Ge$_2$Sb$_2$SeTe$_4$(010) slab (Cm), 5.9 Å thick film; LDA; ionisation energy: 4.7 eV
CdISbSe$_2$ (C2/m); HSE06; V/N: 30 Å³ per atom